crystal	symmetry	system	functional	remark	result
(1 1 0)-oriented SrCaGe surface	F-43m, No. 216	13.0 Å film	GGA-PBEsol	-	conduction band minimum below the vacuum level 3.06 eV
(0 0 1)-oriented Rh4InSn6 surface	I-42m, No. 121	9.7 Å film	HSE06 hybrid DFT	-	electron work function 4.67 eV
WMo2VS8	P3m1, No. 156	Br substituting for S (site 4 of 8), 1 in 24	HSE12s	-	net magnetic moment of the simulation cell (spin only) 1.99 μB; maximum atom-resolved spin moment 0.763 μB
Ti5Mo	P-1, No. 2	-	r2SCAN meta-GGA	-	cell volume per atom 16.8 Å^3/atom
BaSr3Bi2S	I4mm, No. 107	-	AM05	-	E_form -1.32 eV per atom
Ba2Au5Ag5	Pmmm	-	MACE-MPA-0 (machine-learned potential)	-	G_H 22.31 GPa; Hill-averaged Young's modulus 59.87 GPa; ν_H 0.342
(1 0 0)-oriented Hf4NbC5 surface	I4/m, No. 87	14.5 Å film	mBEEF	doubtful: it includes the strain energy of another functional's geometry	surface energy γ 2.33 J/m²
LaAl	Cmcm, No. 63	Cd substituting for Al (4-fold site), 12.5% Cd	DFT-LDA	-	electronic DOS in a window of about ±0.4 eV centered on the Fermi energy 0.723 states/eV per atom
CaSr3Ni	Fmm2	-	DFT-LDA	-	cell volume per atom 35.8 Å^3/atom
Ti6C2NO3	C2/m, No. 12	neutral missing C atom, 36-atom cell, from the pure elements	MACE-MPA-0 (machine-learned potential)	-	formation energy 2.55 eV
Hf5ZrC4N2	P3m1	Cl substituting for C (site 1 of 4), 1 in 16	TM	doubtful: it includes the strain energy of another functional's geometry	energy of substitution 3.01 eV
Sn2PtSe6	P-31m, No. 162	-	r²SCAN+rVV10	-	E_form -0.47 eV per atom
CaPd12	P6/mmm, No. 191	-	WC	-	electronic DOS in a window of about ±0.4 eV centered on the Fermi energy 1.425 states/eV per atom
Mg2PbCu2In2	C2/m, No. 12	-	BEEF-vdW	-	electronic DOS in a window of about ±0.4 eV centered on the Fermi energy 0.365 states/eV per atom
bismuth tantalate (BiTaO4)	P-1, No. 2	C substituting for O (site 2 of 8), 3.12% C	r2SCAN meta-GGA	-	net magnetic moment of the simulation cell (spin only) 2 μB
TaRhCu2	I-4m2	neutral Rh-on-Cu antisite (site 1 of 2), 36-atom cell	GGA-PBEsol	-	electronic DOS in a window of about ±0.4 eV centered on the Fermi energy 0.521 states/eV per atom